[DFT (LDA)] Y2C3N6 [C2/m, #12]: computed minimum direct energy gap = 2.489 eV